Calculated properties

Within r2SCAN with HSE06's shift, amorphous Si26Se74 (remark: a learned potential made the glass) is found to have a refractive index at 1550 nm of 2.151.